First-principles data

Formula  Space group  Case  Theory  Remark  Result
electron-induced ion-pair dissociation of gaseous SnCl₄(PH₃) into PH₃⁺ and SnCl₄⁻  -  -  PBE0-D3(BJ)//ωB97X-D3(BJ)  not checked against measurements  thermochemical threshold at 0 K 7.38 eV
model of the nitrided Si(110)–SiO₂ interface  -  model's 16 Si atoms bonded to three Si and one O in the Si in a stack  PBEsol on HSE06 geometries  atoms' shifts narrowly missed their lab check; one small model of the interface; the frozen core made Si's shifts 12% too large in test molecules  site-averaged Si 2p XPS binding energy shift from the mean peak position inside the Si (initial-state approximation) 0.29 eV; lowest initial-state contribution to the Si 2p chemical shift from the mean peak position inside the silicon -0.02 eV; max initial-state ΔE_B(Si 2p) relative to the mean E_B inside the Si 0.49 eV
Si(100) 2×1 with both atoms of every dimer bearing one H  -  etch step (*Ge)(*Si)(*SiH)SiF + HF(g) + H2O(g) → (*Si)(*SiH)SiF2 + *GeH + H2O(g) (HF breaking the Si-Ge back bond, with H2O as the proton's relay; Ge in place of one of the site's Si neighbours), 1.18 nm^2 surface supercell  RPBE//r2SCAN+rVV10  r2SCAN+rVV10 missed its lab check on barriers; a higher saddle may lie on the way; the saddle covers only a later part of the step; the saddle covers only part of the step  reverse reaction barrier with the products still adsorbed 1.24 eV
benzotriazole adsorbed on bare α-MoO3(010)  -  non-dissociative adsorption, θ = 0.77 nm⁻²  rev-vdW-DF2//r2SCAN+rVV10  the gap nearly closes, so it's sensitive to the cell and method  ΔE_ads (negative means binding) -0.38 eV
amorphous In-Zn-O with In:Zn = 1:1  -  O atom (bonded to 2 In and 2 Zn; 2.76 Å from the defect) at an O vacancy holding one H (charge +1; as H on metal; the missing O was bonded to 1 In and 3 Zn; nearest metals Zn at 1.9 Å, In at 1.9 Å, Zn at 2.1 Å, Zn at 2.6 Å and Zn at 3.3 Å)  r2SCAN  not checked against measurements; a learned potential made the glass; without the cell's charged background, about 0.2 eV higher per unit of positive charge; with the core hole its sign may differ  initial-state ΔBE(O 1s) vs. the O mean in the defect-free film 0.59 eV; change in the atom's initial-state O 1s binding energy on introducing the defect 0.35 eV
gaseous HfMe3  -  name: trimethylhafnium  ωB97M-V//ωB97X-D3(BJ)  -  weight of Hf-centered 5d orbitals in the vertical-ionization hole orbital 64 %; weight of Hf-centered 6s orbitals in the vertical-ionization hole orbital 26 %; ionized-orbital character not attributable to occupied free-atom shells (vertical ionization) 8 %; root-mean-square radius of the orbital emptied on vertical ionisation 1.6 angstrom
wurtzite Al₀.₇₅Sc₀.₂₅N with 8.33% Ga on the cation sublattice  -  fully relaxed, single Al₃₂Sc₁₂Ga₄N₄₈ SQS, single domain  r2SCAN  the same calculation in r2SCAN+rVV10 missed its lab check  piezo coefficient d33 12.6 pm/V; piezo coefficient d31 -4.8 pm/V; piezo coefficient d15 -2.5 pm/V; thin-film piezoelectric coefficient d33,f along c, substrate-clamped 7.96 pm/V
reactant complex of the gas-phase reaction Si(CH3)3(NHSi(CH3)3) + Si(OH)3(Si(OH)3) → Si(CH3)3(Si(OH)3) + Si(CH3)3(NHSi(OH)3)  -  singlet; second reactant: a molecular model of an oxygen vacancy, which is an Si-Si bond; surface modeled: silica  r2SCAN-D4//ωB97X-D3(BJ)  not checked against measurements  enthalpy change from the free reactants at 298 K -48.5 kJ/mol
cubic tungsten  Im3̄m, No. 229  under uniaxial tension along [110], all other stress components relaxed  r2SCAN  past the first instability in r2SCAN  frequency of the softest non-translational phonon mode in a small supercell under 22.5% tensile strain (negative values denote imaginary modes) -1.53 THz
Si in place of one Mo atom 0.1 Å below the Mo/Si-terminated tetragonal MoSi2(110) surface  -  -  rev-vdW-DF2  this method missed its lab check on pure metals  Si-for-Mo substitution energy vs. solid silicon and molybdenum 1.47 eV; segregation energy relative to the equivalent site 4.6 Å below the surface (negative if this site is favored) -2.94 eV
hydrogenated amorphous silicon carbon nitride (SiCN:H) with 39 at.% H (model composition Si₃₆N₂₂C₂₈H₅₄)  -  reaction Si-H + HBr → Si-Br + H2 of one molecule with one Si-H bond, at one 1.5 Å Si–H bond selected for a low transition-state energy, attacked Si coordinated by 1 H, 2 N and 1 C, leaving H by 1 Si  r2SCAN+rVV10  this method missed its lab check on reaction energies; the glass is a bond-switching model  ΔE_r (free gas + empty glass → reacted glass + free gaseous byproduct, < 0 if favorable) -1.08 eV
solid Ru  P63/mmc  etch reaction Ru(s) + 2 Hacac(g) → Ru(acac)2(g) + H2(g)  r2SCAN+rVV10  -  overall reaction energy per atom removed 2.29 eV